Calculated properties

Formula, Space group, Case, Method, Remark, Result
O6Pt2Sn, -, "neutral Pt monovacancy in a sheet, supercell size: 27 atoms", revTPSS, -, total spin magnetic moment of the cell 0.000 Bohr magnetons; maximum local spin moment 0.424 Bohr magnetons
rock-salt yttrium nitride, -, "Ru substituting for Y, Ru doping level: 25%", DFT-PBEsol, -, total spin magnetic moment of the cell 1 Bohr magnetons; maximum local spin moment 0.534 Bohr magnetons
MoOCl4 (molybdenum oxytetrachloride), #79, "N substituting for O, substitution level 1/4", r2SCAN+D3(BJ), -, total spin magnetic moment of the cell 1 Bohr magnetons; maximum local spin moment 0.229 Bohr magnetons
LiMoS2, #2, "neutral Mo antisite on the Li site (site 1 of 2), supercell size: 32 atoms", AM05, -, total spin magnetic moment of the cell 1 Bohr magnetons; maximum local spin moment 0.570 Bohr magnetons
Bi2SSb2Te5, #8, "neutral Sb antisite on the Te site (site 5 of 5), supercell size: 30 atoms", r2SCAN+D3(BJ), "doubtful: the moment doesn't fit the electron count, so bands are partly filled on this k-mesh", total spin magnetic moment of the cell 0.556 Bohr magnetons; maximum local spin moment 0.050 Bohr magnetons
Sr2SnO4 (strontium orthostannate), #138, "Zn substituting for Sn, substitution level 1/4", DFT (LDA), "doubtful: the moment doesn't fit the electron count, so bands are partly filled on this k-mesh", total spin magnetic moment of the cell 1.778 Bohr magnetons; maximum local spin moment 0.356 Bohr magnetons
Nb3O6Zr, #148, "vanadium substituting for Zr, substitution level 1/4", DFT-PBEsol, -, total spin magnetic moment of the cell 1 Bohr magnetons; maximum local spin moment 1.073 Bohr magnetons
brownmillerite In2O5Sr2, -, "P substituting for O (site 1 of 3), substitution level 1/20", Hartree-Fock, -, total spin magnetic moment of the cell 1 Bohr magnetons; maximum local spin moment 0.416 Bohr magnetons
hexagonal perovskite Ba5O15Ta4, -, "Mn substituting for Ta (3-fold site), substitution level 1/4", PBEsol+SOC, -, total spin magnetic moment of the cell 2.002 Bohr magnetons; maximum local spin moment 1.723 Bohr magnetons; max. abs. orbital moment on a single atom 0.025 Bohr magnetons
TlIn4I5, C2/m, "Cd substituting for In (site 2 of 2), 1 in 12", DFT-PBEsol, -, total spin magnetic moment of the cell 1 Bohr magnetons; maximum local spin moment 0.381 Bohr magnetons
Ta5VCN5, P3m1, "neutral V vacancy, 48-atom cell", HISS, "doubtful: the run may have ended in a false, metastable or unconverged electronic or spin state", total spin magnetic moment of the cell 1.515 Bohr magnetons; maximum local spin moment 0.837 Bohr magnetons
CrCsTe2, #166, "neutral Te antisite on the Cr site, supercell size: 28 atoms", DFT-PBEsol, -, total spin magnetic moment of the cell 19 Bohr magnetons; maximum local spin moment 3.154 Bohr magnetons
Mg3Nb6O11, #164, "Er substituting for Mg (4-fold site), substitution level 1/6", r2SCANh, doubtful, total spin magnetic moment of the cell 2.5 Bohr magnetons; maximum local spin moment 2.925 Bohr magnetons
2H-ScCuO2, P63/mmc, "Re substituting for Sc, 25% Re", DFT (LDA), -, total spin magnetic moment of the cell 1.98 Bohr magnetons; maximum local spin moment 1.088 Bohr magnetons
Co2NiPd, #187, "neutral C interstitial, supercell size: 36 atoms", DFT (r2SCAN), doubtful, total spin magnetic moment of the cell 42.66 Bohr magnetons
cubic spinel zinc gallate, -, "Re substituting for Ga, Re doping level: 6.25%", mBEEF, -, total spin magnetic moment of the cell 2.073 Bohr magnetons; maximum local spin moment 1.804 Bohr magnetons
Li4NpO5, #87, "neutral Li monovacancy, supercell size: 30 atoms", DFT-PBEsol, -, total spin magnetic moment of the cell 2 Bohr magnetons; maximum local spin moment 0.678 Bohr magnetons
GaIn7Se8, -, "neutral Se antisite on the In site (site 1 of 3) in a sheet, supercell size: 32 atoms", r2SCAN+D3(BJ), -, total spin magnetic moment of the cell 1 Bohr magnetons; maximum local spin moment 0.429 Bohr magnetons
Cd3HgMg2S6, #8, "Sb substituting for S (next to 3 Cd and 1 Mg), substitution level 1/18", DFT-PBEsol, -, total spin magnetic moment of the cell 1 Bohr magnetons; maximum local spin moment 0.266 Bohr magnetons
NiV2F12, P-1, "neutral V vacancy, 45-atom cell", rVV10, "doubtful: the run may have ended in a false, metastable or unconverged electronic or spin state", total spin magnetic moment of the cell 11 Bohr magnetons
Mg2Si (magnesium silicide), #225, "neutral Mg antisite on the Si site, supercell size: 48 atoms", WC, doubtful, total spin magnetic moment of the cell 0.000 Bohr magnetons
HgS3TeZn3, #156, "P substituting for S (next to 3 Hg and 1 Zn), substitution level 1/12", PBEsol+D3, doubtful, total spin magnetic moment of the cell 0.500 Bohr magnetons; maximum local spin moment 0.035 Bohr magnetons
HfS6SnTi, #156, "neutral Hf monovacancy, supercell size: 36 atoms", OFR2, "doubtful: the moment doesn't fit the electron count, so bands are partly filled on this k-mesh", total spin magnetic moment of the cell 0.698 Bohr magnetons; maximum local spin moment 0.180 Bohr magnetons
Sr2AlNbO6, Fm-3m, "Sn substituting for Nb, 1 in 4", DFT (r2SCAN), doubtful, total spin magnetic moment of the cell 0.330 Bohr magnetons; maximum local spin moment 0.030 Bohr magnetons